r2SCAN+D3(BJ) run on SrSnF6 (Fm-3m), (001) surface, 4.4 Å film finished: conduction band minimum below the vacuum level = 2.63 eV
DFT (r2SCAN) run on Cu4Pd3 (#148), Zn(Pd), dopant: Zn, 16.7% (remark: doubtful: the average over energy may be far from the value at the Fermi level itself, and can even change the other way) finished: N(E) within ~0.4 eV of EF = 0.351 states/eV per atom
DFT (LDA) run on Al5Mo (#182), Mn(Al) (site 1 of 3), 1 in every 30 substituted finished: N(E) within ~0.4 eV of EF = 0.317 states/eV per atom, near-EF spin polarization = 11.75 %, net magnetic moment of the simulation cell (spin only) = 3.672 μ_B, maximum atom-resolved spin moment = 2.828 μ_B
hybrid DFT (HSE06) run on NiCoRu2(11-20) (#187), slab thickness = 6.5 Å (remark: doubtful) finished: WF = 4.21 eV
DFT (r2SCAN) run on Zr2Hf5N2 (#12) finished: a-axis length = 10.27 Å, lattice parameter b = 4.437 Å, cell length c = 7.255 Å, volumetric mass density = 11.20 g/cm^3, average nearest-neighbor distance ⟨dNN⟩ = 2.244 Å, β angle of the conventional unit cell = 98.16 °
MACE-MPA-0 (machine-learned potential) run on MgIn2P2 (P63/mmc) finished: B0 = 58 GPa
optB86b-vdW run on SrMnPdAs2 (I-4m2) (remark: doubtful: it includes the strain energy of another functional's geometry) finished: formation energy = -0.64 eV atom⁻¹
DFT-PBEsol run on Hf5C4N(1 0 0) (#12), slab thickness = 4.7 Å finished: WF = 4.25 eV
hybrid DFT (HSE06) run on GaIn7Se8, V(In) (q = 0) (site 1 of 3) in a sheet, periodic cell with 32 atoms (remark: doubtful) finished: net magnetic moment of the simulation cell (spin only) = 0.000 μ_B, maximum atom-resolved spin moment = 0.000 μ_B
HISS run on Ba2Au3Sn4Ge (P-4m2), neutral Ba vacancy, 30-atom cell finished: N(E) within ~0.4 eV of EF = 0.352 states/eV per atom
DFT (r2SCAN) run on Al3CuNiCo(1 1 0) (#99), slab thickness = 4.1 Å finished: magnetization M = 0.22 μ_B/atom
DFT-PBEsol run on BiCdKCl6 (#149), F(i) (q = 0), 27-atom cell, chemical potentials of the pure elements finished: formation enthalpy = -0.84 eV
hybrid DFT (HSE06) run on Cu3Pt2Mo3 (#115), V(Cu) (q = 0) (next to 4 Cu, 4 Mo and 4 Pt), 32-atom cell, chemical potentials of the pure elements (remark: doubtful: it includes the strain energy of another functional's geometry) finished: formation enthalpy = 1.49 eV
PET-OMat-S (machine-learned potential) run on InZn2Au2(1 0 1) (#139), slab thickness = 10.7 Å finished: surface energy = 0.67 J m⁻²
hybrid DFT (HSE06) run on NbAgSe3(1 0 0) (#63), slab thickness = 5.2 Å finished: computed energy band gap = 0.00 eV
DFT (r2SCAN) run on Mg3La4Zn (P4/mmm), neutral La vacancy (14-fold site), 32-atom cell, from the pure elements finished: formation enthalpy = 1.77 eV
rVV10 run on cobalt(II) fluorosulfate (CoS2O6F2) (#147), 2D sheet, 1 monolayer finished: E_vac − E_VBM = 6.57 eV
PET-OMat-S (machine-learned potential) run on Al2Ga2As3Sb (#8), Ge(Sb) (site 2 of 2), 1 in every 6 substituted finished: ΔE_sub = 0.30 eV
r2SCAN+SOC run on InNbTi2(0 0 1) (#63), slab thickness = 9.4 Å finished: N(E) within ~0.2 eV of EF = 1.249 states/eV per atom
hybrid DFT (HSE06) run on AlCu3Ti2(10-10) (#194), slab thickness = 12.8 Å finished: computed energy band gap = 0.00 eV
DFT-PBEsol run on AlIr6Nb2Si3 (#107) (remark: doubtful) finished: ΔE_mix vs. P4/mmm NbIr3Al2 and P4/mmm NbIr3Si2 = -15.48 meV per atom
DFT-PBEsol run on Ga2AuRh4Fe (#123), Fe(Ga) (q = 0) (next to 4 Fe and 8 Rh), periodic cell with 32 atoms finished: mean radial shift ⟨Δr⟩ of the defect's first neighbours (negative if inward) = -0.009 Å, largest displacement magnitude among host-lattice atoms = 0.013 Å
DFT-PBEsol run on PtNiAgO4 (#74), V(Ni) (q = 0), 28-atom cell, chemical potentials of the pure elements finished: formation enthalpy = 2.90 eV
DFT (r2SCAN) run on NbTaSc2O8 (#8) finished: effective mass of electrons = 1.07 m₀